DFT results

hexagonal Ba3YbRu2O9 [P63/mmc, No. 194]; r2SCAN; ytterbium site moment: 0.85 μB
Sr10N5BrCl4 [R-3m]; r2SCAN; theoretical VBM–CBM gap: 2.22 eV